Simulation summary

Formula, Space group, Functional, Density [g/cm³], Mean distance to the nearest neighbour [Å], Lattice constant a [Å], Lattice constant b [Å], Lattice constant c [Å], Β of the conventional cell [°]
monoclinic PbSi7C2, #8, r²SCAN, 4.084, 2.123, 12.12, 3.648, 8.942, 118.3